Simulation summary

Within r2SCAN, Mg2Ni3O8 (C2/m) is found to have a cell volume per atom of 9.6 Å³/atom.
Within PET-OMat-S (machine-learned potential), Ce1 Li2 N2 (P-3m1, trigonal) is found to have a formation energy of -1.04 eV/atom.